RPBE predicts that the Al_Ti substitutional defect at the Σ5 (310)[001] STGB in B1-type TiN (one segregated atom for every 0.57 nm² of boundary) (remark: not checked against measurements) has a Rice-Wang strengthening energy per solute atom (positive = strengthening, negative = embrittling), solute in its most stable site on either fracture surface of 0.06 eV.